Calculated properties

We ran r2SCAN meta-GGA on rhombohedral AlCr3VS8 [R3m, no. 160] and found that its ratio of bulk modulus to shear modulus is 1.67, its speed of sound (longitudinal) is 5.98 km/s, its vt is 3.45 km/s, its mean acoustic wave velocity is 3.83 km/s, its Debye temperature (ΘD) is 433 K and its minimum lattice thermal conductivity is 1.0 W/m-K.

We ran r2SCAN meta-GGA on monoclinic Ta12O29 [C2/m, no. 12] (remark: metallic, and in good metals electrons carry most of the heat) and found that its ratio of bulk modulus to shear modulus is 2.79, its speed of sound (longitudinal) is 6.16 km/s, its vt is 3.03 km/s, its mean acoustic wave velocity is 3.40 km/s, its Debye temperature (ΘD) is 421 K and its minimum lattice thermal conductivity is 1.2 W/m-K.

We ran r2SCAN meta-GGA on monoclinic CaLaCu2 [P2_1/m, no. 11] (remark: metallic, and in good metals electrons carry most of the heat) and found that its ratio of bulk modulus to shear modulus is 2.74, its speed of sound (longitudinal) is 3.50 km/s, its vt is 1.73 km/s, its mean acoustic wave velocity is 1.94 km/s, its Debye temperature (ΘD) is 199 K and its minimum lattice thermal conductivity is 0.46 W/m-K.

When orthorhombic Ti3VNi2 [Pmma, no. 51] is calculated with r2SCAN meta-GGA (remark: metallic, and in good metals electrons carry most of the heat), the ratio of bulk modulus to shear modulus is 4.03, the speed of sound (longitudinal) is 5.63 km/s, the vt is 2.43 km/s, the mean acoustic wave velocity is 2.75 km/s, the Debye temperature (ΘD) is 339 K and the minimum lattice thermal conductivity is 1.0 W/m-K.

We ran r2SCAN+rVV10 on monoclinic C4H8GeO8 [P2_1/c, no. 14] and found that its ratio of bulk modulus to shear modulus is 1.66, its speed of sound (longitudinal) is 4.35 km/s, its vt is 2.51 km/s, its mean acoustic wave velocity is 2.79 km/s, its Debye temperature (ΘD) is 407 K and its minimum lattice thermal conductivity is 1.2 W/m-K.

When BaRh2Ga5 [Immm] is calculated with r2SCAN meta-GGA (remark: metallic, and in good metals electrons carry most of the heat), the ratio of bulk modulus to shear modulus is 1.34, the speed of sound (longitudinal) is 3.52 km/s, the vt is 2.15 km/s, the mean acoustic wave velocity is 2.38 km/s, the Debye temperature (ΘD) is 262 K and the minimum lattice thermal conductivity is 0.60 W/m-K.

When trigonal Y2RuZn6 [P-3m1, no. 164] is calculated with r2SCAN meta-GGA (remark: metallic, and in good metals electrons carry most of the heat), the ratio of bulk modulus to shear modulus is 4.17, the speed of sound (longitudinal) is 4.20 km/s, the vt is 1.79 km/s, the mean acoustic wave velocity is 2.02 km/s, the Debye temperature (ΘD) is 233 K and the minimum lattice thermal conductivity is 0.65 W/m-K.

We ran r2SCAN+U+rVV10 on Cs2LiVCl6 [P-3m1] and found that its ratio of bulk modulus to shear modulus is 1.85, its speed of sound (longitudinal) is 3.17 km/s, its vt is 1.78 km/s, its mean acoustic wave velocity is 1.98 km/s, its Debye temperature (ΘD) is 198 K and its minimum lattice thermal conductivity is 0.42 W/m-K.

When Ba2Ti7O16 [R-3] is calculated with r2SCAN meta-GGA, the ratio of bulk modulus to shear modulus is 3.22, the speed of sound (longitudinal) is 7.45 km/s, the vt is 3.49 km/s, the mean acoustic wave velocity is 3.93 km/s, the Debye temperature (ΘD) is 524 K and the minimum lattice thermal conductivity is 1.6 W/m-K.

When orthorhombic Mg8ZnAl2 [Immm, no. 71] is calculated with r2SCAN meta-GGA (remark: metallic, and in good metals electrons carry most of the heat), the ratio of bulk modulus to shear modulus is 2.19, the speed of sound (longitudinal) is 5.74 km/s, the vt is 3.06 km/s, the mean acoustic wave velocity is 3.42 km/s, the Debye temperature (ΘD) is 371 K and the minimum lattice thermal conductivity is 0.88 W/m-K.

When Ni2ScTaO6 [R3] is calculated with r2SCAN+U, the ratio of bulk modulus to shear modulus is 2.29, the speed of sound (longitudinal) is 6.73 km/s, the vt is 3.53 km/s, the mean acoustic wave velocity is 3.95 km/s, the Debye temperature (ΘD) is 531 K and the minimum lattice thermal conductivity is 1.6 W/m-K.

When trigonal Sr3P2 [P-3m1, no. 164] is calculated with r2SCAN+rVV10, the ratio of bulk modulus to shear modulus is 2.09, the speed of sound (longitudinal) is 4.07 km/s, the vt is 2.20 km/s, the mean acoustic wave velocity is 2.46 km/s, the Debye temperature (ΘD) is 235 K and the minimum lattice thermal conductivity is 0.48 W/m-K.

When monoclinic YSbF8 [P2_1/m, no. 11] is calculated with r2SCAN meta-GGA, the ratio of bulk modulus to shear modulus is 1.96, the speed of sound (longitudinal) is 4.17 km/s, the vt is 2.29 km/s, the mean acoustic wave velocity is 2.56 km/s, the Debye temperature (ΘD) is 320 K and the minimum lattice thermal conductivity is 0.86 W/m-K.

We ran r2SCAN meta-GGA on tetragonal Pb2(CO3)Cl2 [P4/mbm, no. 127] and found that its ratio of bulk modulus to shear modulus is 2.60, its speed of sound (longitudinal) is 3.39 km/s, its vt is 1.71 km/s, its mean acoustic wave velocity is 1.91 km/s, its Debye temperature (ΘD) is 215 K and its minimum lattice thermal conductivity is 0.54 W/m-K.

When rhombohedral Rb4MnBr6 [R-3c, no. 167] is calculated with r2SCAN+U+rVV10, the ratio of bulk modulus to shear modulus is 1.72, the speed of sound (longitudinal) is 2.84 km/s, the vt is 1.62 km/s, the mean acoustic wave velocity is 1.80 km/s, the Debye temperature (ΘD) is 164 K and the minimum lattice thermal conductivity is 0.32 W/m-K.

We ran r2SCAN+U on tetragonal CuMg14NiO16 [P4/mmm, no. 123] and found that its ratio of bulk modulus to shear modulus is 1.37, its speed of sound (longitudinal) is 9.16 km/s, its vt is 5.57 km/s, its mean acoustic wave velocity is 6.16 km/s, its Debye temperature (ΘD) is 872 K and its minimum lattice thermal conductivity is 2.6 W/m-K.

We ran r2SCAN meta-GGA on monoclinic MgAg4Au [C2/m, no. 12] (remark: metallic, and in good metals electrons carry most of the heat) and found that its ratio of bulk modulus to shear modulus is 3.25, its speed of sound (longitudinal) is 3.70 km/s, its vt is 1.73 km/s, its mean acoustic wave velocity is 1.94 km/s, its Debye temperature (ΘD) is 223 K and its minimum lattice thermal conductivity is 0.59 W/m-K.

When EuZnSbF [P4/nmm] is calculated with r2SCAN meta-GGA, the ratio of bulk modulus to shear modulus is 2.35, the speed of sound (longitudinal) is 3.44 km/s, the vt is 1.79 km/s, the mean acoustic wave velocity is 2.00 km/s, the Debye temperature (ΘD) is 215 K and the minimum lattice thermal conductivity is 0.51 W/m-K.

When orthorhombic Hf2NiZn3 [Pmm2, no. 25] is calculated with r2SCAN meta-GGA (remark: metallic, and in good metals electrons carry most of the heat), the ratio of bulk modulus to shear modulus is 2.05, the speed of sound (longitudinal) is 4.44 km/s, the vt is 2.41 km/s, the mean acoustic wave velocity is 2.69 km/s, the Debye temperature (ΘD) is 319 K and the minimum lattice thermal conductivity is 0.81 W/m-K.

When monoclinic Sr2ZnF6 [P2_1/c, no. 14] is calculated with r2SCAN meta-GGA, the ratio of bulk modulus to shear modulus is 1.94, the speed of sound (longitudinal) is 4.11 km/s, the vt is 2.27 km/s, the mean acoustic wave velocity is 2.53 km/s, the Debye temperature (ΘD) is 307 K and the minimum lattice thermal conductivity is 0.80 W/m-K.

When tetragonal BaCa4Si3 [P4/mmm, no. 123] is calculated with r2SCAN meta-GGA (remark: metallic, and in good metals electrons carry most of the heat), the ratio of bulk modulus to shear modulus is 1.47, the speed of sound (longitudinal) is 5.34 km/s, the vt is 3.19 km/s, the mean acoustic wave velocity is 3.53 km/s, the Debye temperature (ΘD) is 338 K and the minimum lattice thermal conductivity is 0.67 W/m-K.

We ran r2SCAN meta-GGA on monoclinic Ca3Cu2Ge4 [C2/m, no. 12] (remark: metallic, and in good metals electrons carry most of the heat) and found that its ratio of bulk modulus to shear modulus is 1.59, its speed of sound (longitudinal) is 4.95 km/s, its vt is 2.90 km/s, its mean acoustic wave velocity is 3.21 km/s, its Debye temperature (ΘD) is 351 K and its minimum lattice thermal conductivity is 0.81 W/m-K.

We ran r2SCAN meta-GGA on orthorhombic Ru5RhAl6 [Cmmm, no. 65] (remark: metallic, and in good metals electrons carry most of the heat) and found that its ratio of bulk modulus to shear modulus is 1.84, its speed of sound (longitudinal) is 6.88 km/s, its vt is 3.86 km/s, its mean acoustic wave velocity is 4.30 km/s, its Debye temperature (ΘD) is 541 K and its minimum lattice thermal conductivity is 1.5 W/m-K.

When hexagonal perovskite Ba3ErRu2O9 is calculated with r2SCAN meta-GGA, the ratio of bulk modulus to shear modulus is 2.23, the speed of sound (longitudinal) is 5.50 km/s, the vt is 2.91 km/s, the mean acoustic wave velocity is 3.25 km/s, the Debye temperature (ΘD) is 398 K and the minimum lattice thermal conductivity is 1.1 W/m-K.